With ωB97M-V//r2SCAN+rVV10, we obtain for the reaction C6H11O* + H* → C6H12O at a full inhibitor layer of 3-hexyne (bound by hexyne + H* → C6H11*; 3.0 per nm²) on hydroxylated (-111) surface of monoclinic ZrO2, with 4.5 bridging OH groups per nm² (1.33 nm² periodic slab model) (remark: r2SCAN+rVV10 missed its lab check on layers' densities and losses) an E_a of 1.37 eV, a heat of reaction at the DFT energy level (ΔE), to adsorbed products of 1.15 eV, an energy of reaction to the separated products of 2.55 eV and a desorption energy of the gaseous by-product of 1.40 eV.
Calculations on the aqueous cleavage of the Ge-Ge bond of Ge(GeH3)(OH)2-GeH3 (a cluster model of germanium) by water (helped by ethylenediamine) (1 M etchant, 3 more waters treated explicitly, associative channel) with r2SCAN-D4/SMD//B3LYP-D4 (remark: this method missed its lab check; the change with temperature is unreliable; ωB97M-V's barriers for Ge and SiGe are far above those from measured etch rates) yield a log10 of the reaction rate per bond in 1/s from the Eyring equation at 80 °C with 1 M etchant of 0.3.
With r2SCAN+rVV10, we obtain for polar orthorhombic (Pca21) HfO2 with La on 6.25% of the cation sites, Sc on 6.25% of the cation sites and compensating vacancies on 3.12% of the O sites (stress-free, one quasi-random Hf28La2Sc2O62 cell, single domain, axis 1 the long one and 3 along the polarization as counted from fluorite) (remark: not checked against measurements) a piezoelectric stress constant e33 of -1.49 C/m2, a piezoelectric stress constant e31 of -1.28 C/m2, a piezoelectric stress constant e32 of -1.62 C/m2, a piezoelectric stress constant e15 of -0.19 C/m2 and a piezoelectric stress constant e24 of 0.49 C/m2.
With PBE0-D3(BJ)//ωB97X-D3(BJ), we obtain for the gas-phase reaction Si(CH3)3(N(CH3)2) + C6H5OH → Si(CH3)3(OC6H5) + HN(CH3)2 (second reactant: a molecular model of a phenolic hydroxyl; surface modeled: an oxidised carbon mask, or a resist) (remark: not checked against measurements) a heat of reaction ΔH at 298 K of -46.3 kJ/mol.
Calculations on an isolated neutral Kr–Cd atom pair (lowest electronic state found, relative to the separated-atom limit) with scalar-relativistic PBE0 (remark: not checked against measurements) yield a pair interaction energy at an interatomic distance of 0.3 Å of 10341.5 eV, a pair interaction energy at an interatomic distance of 0.35 Å of 7017.8 eV, a pair interaction energy at an interatomic distance of 0.4 Å of 4978.5 eV, a pair interaction energy at an interatomic distance of 0.45 Å of 3504.8 eV, a pair interaction energy at an interatomic distance of 0.5 Å of 2528.0 eV and a pair interaction energy at an interatomic distance of 0.6 Å of 1429.4 eV.
With r2SCAN+rVV10, we obtain for the reaction FC6H4NH2 → C6H5FN* + H* (by C-H scission) on bare Ru(0001) (1.01 nm² cell) (remark: this method missed its lab check on barriers) an E_a from the adsorbed state of 0.91 eV and a ΔE‡ relative to the separated reactants of -2.44 eV.
Calculations on an In atom (bonded to 4 O and 1 H; to 4 O without the defect; 1.90 Å from the defect) at interstitial H (charge -1; as H on metal; nearest metals Zn at 1.7 Å, In at 1.9 Å, Ga at 2.9 Å, Zn at 3.4 Å and Zn at 3.5 Å) in non-crystalline In–Ga–Zn oxide with [In]:[Ga]:[Zn] = 1:1:2 with DFT-r2SCAN (remark: such values missed their lab check, which had only other elements; a learned potential made the glass; usually not the lowest form at this charge) yield a ¹¹⁵In C_Q of 257 MHz and an EFG tensor asymmetry of 0.35.
Calculations on a free-standing wire, 0.64 nm across and running along [111], of cobalt aluminide (space group Pm-3m) (wire stoichiometry Al7Co7, 14 atoms in the 1D unit cell) with RPBE on rescaled PBEsol geometries (remark: not checked against measurements) yield a formation energy per atom relative to the parent bulk crystal at 0 K of 1.045 eV atom⁻¹ and an excess energy per unit nominal surface area at 0 K of 2.30 J/m2.